With MACE-MPA-0 (machine-learned potential), we obtain for NiAgAl3 in R3m, rhombohedral a shear modulus (Hill average) of 31.75 GPa, a Young's modulus (Hill average) of 85.68 GPa, an elastic constant C11 of 132.7 GPa, an elastic constant C12 of 78.05 GPa, an elastic constant C13 of 69.33 GPa and an elastic constant C33 of 155.8 GPa. Calculations on the YCuPb (10-10) surface in P63mc, hexagonal (d_slab = 3.9 Å) with r2SCAN meta-GGA yield a work function of 4.0 eV.